Formula	Symmetry	System	Method	Remark	Result
Ga1 Ge2 Sr1(0001)	P-3m1	-	r2SCAN+rVV10	-	surface energy 0.64 J m-2
Cd1 Li2 Sn1 Te4	I-42m	-	HSE06+D3	-	volume per atom 30.4 Å3/atom
Cu1 Ta2	I4/mmm	-	r2SCAN	-	total magnetic moment per atom 0.00 μB per atom
MnNbSe5	P21/m	-	r2SCAN	-	B0 23 GPa
Al1 C2 Hf4 N1	P63/mmc	-	r2SCAN	-	volume per atom 14.2 Å3/atom
Al2 Nd1 Pt3	P6/mmm	-	PBEsol, harmonic	-	minimum PBEsol ω_opt at Γ (< 0 if imaginary) -31 cm-1; PBEsol wavenumber of the highest mode at q = 0 with no LO-TO correction 388 cm-1; lowest cell-doubling zone-boundary phonon frequency from PBEsol (imaginary frequencies given as negative) -16 cm-1; GGA-PBEsol frequency of the leading phonon instability (negative, 0 if absent) -31 cm-1; maximum phonon frequency (PBEsol) 429 cm-1
Nb1 P1 Sc1	Pnma	-	r2SCAN	-	total magnetic moment per atom 0.00 μB per atom
P1 Sb1 Sn1 Zn1	Cc	-	r2SCAN+rVV10	-	volume per atom 26.4 Å3/atom
V5CAs3	P63/mcm	-	PBEsol	-	formation energy from the elements -0.53 eV per atom
GeTeS	P21/c	-	r2SCAN+rVV10	-	volume per atom 29.8 Å3/atom
N5 Ti4 Y1	Immm	-	r2SCAN	-	B0 255 GPa
La3 O10 U2	Cm	neutral missing O atom	r2SCAN+U	-	change in total supercell magnetisation on introducing a vacancy 2 μ_B
In2 S6 Zn3	P3m1	missing S atom	the study of a defect in DD-RSH-CAM (in r2SCAN+rVV10's lattice)	-	DD-RSH-CAM acceptor ionisation energy of the defect, measured from the valence band edge 0.37 eV; depth of the deepest anion vacancy level from the nearest band edge (DD-RSH-CAM) 0.42 eV
Ge1 Se2 Tb3(010)	Immm	-	r2SCAN	-	adsorption energy of intact N2 (r²SCAN) -0.44 eV
BiInO2	P63/mmc	-	r2SCAN	-	shear modulus G 42 GPa; modulus of elasticity in tension 114 GPa
Hg3 S4 Zn1	P-43m	-	HSE06	-	calculated direct band gap 1.04 eV; calculated band gap including spin-orbit coupling 1.04 eV
MgTa2N3	P63/mcm	neutral N vacancy, N-rich	r2SCAN	-	formation energy 4.23 eV
In2SbP	I-42d	-	HSE06	-	calculated direct band gap 0.76 eV; calculated band gap including spin-orbit coupling 0.64 eV
CdRh2O4	Fd-3m	-	PBEsol	-	volume per atom 12.0 Å3/atom
Tm3As2S	Immm	-	r2SCAN	100% if the elements aren't told apart	area fraction of the dominant facet family in the Wulff shape 67 %
In7 La24 Lu1 O48	Cm	-	r2SCANh	-	volume per atom 16.4 Å3/atom
Au2 Se4 Si1 Sr1	I222	-	the study of doping limits (r2SCAN+rVV10, against HSE06's band edges)	-	CBM energy minus n-type Fermi-level pinning energy 1.20 eV
Au1 Li8	I4/mmm	-	PBEsol	-	volumetric mass density 2.66 g/cm^3; energy above the lowest-energy combination of other phases 9 meV/atom; density of states at the Fermi level 0.42 per eV per atom
α-quicksilver(21-31)	-	-	r2SCAN+rVV10	perhaps lowered by a distortion	surface energy 0.50 J m-2
Ga2 N1 Sc6	Fm-3m	-	r2SCAN	-	volumetric mass density 4.16 g/cm^3; energy above the lowest-energy combination of other phases 67 meV/atom; cohesion energy 4.68 eV per atom; density of states at the Fermi level 0.88 per eV per atom
Cu2 Ga1 Te3(010)	Imm2	-	r2SCAN	-	vacuum work function 5.15 eV
N5 Sc4 Ti1	Immm	-	r2SCAN	-	volume per atom 10.9 Å3/atom
Au16 H1 La4 Pd8	P4/mmm	treated as non-magnetic	r2SCAN	-	calculated band-gap energy 0.00 eV
CaZn2As2	P-3m1	(10-11) surface	r2SCAN+rVV10	-	IP 4.03 eV
Mg(NO3)2 (magnesium dinitrate)	Pa-3	-	r2SCAN	-	B0 42 GPa
Ag1 In3 P2 Se2	P-4m2	-	r2SCAN+rVV10	-	volumetric mass density 5.26 g/cm^3; energy above the lowest-energy combination of other phases 12 meV/atom; cohesion energy 3.37 eV per atom
Ag2 Al1 B1 Se4	I-4	-	HSE06	-	volume per atom 21.9 Å3/atom